Computed values

Calculations on tetragonal P42/nmc ZrO₂ with Al substituting 12.5% of the cation sites and F substituting 6.25% of the anion sites (cell and ions relaxed to zero stress, single Zr₂₈Al₄O₆₀F₄ SQS cell) with r2SCAN+rVV10 (remark: not checked against measurements; the tetragonal cell is distorted, and is tetragonal only on average) yield a direction-averaged optical permittivity of 4.73.